Computed values

## CoMnW (Imma)
r2SCAN with spin–orbit coupling results
magnetic anisotropy constant: 5.97 MJ/m³
magnetic anisotropy energy: 1.4 meV per magnetic atom

## Pt3Ni4Fe (C2/m)
r2SCAN with spin–orbit coupling results
magnetic anisotropy constant: 1.81 MJ/m³
magnetic anisotropy energy: 0.23 meV per magnetic atom
magnetic anisotropy field: 5.6 T
magnetic hardness parameter: 1.84
bound on the energy product: 133 kJ/m³

## PdRhV2 (P4/mmm)
r2SCAN with spin–orbit coupling results
magnetic anisotropy constant: 0.40 MJ/m³
magnetic anisotropy energy: 0.068 meV per magnetic atom

## Co6TiAs4 (P-6m2)
r2SCAN with spin–orbit coupling results
magnetic anisotropy constant: -0.49 MJ/m³
magnetic anisotropy energy: -0.061 meV per magnetic atom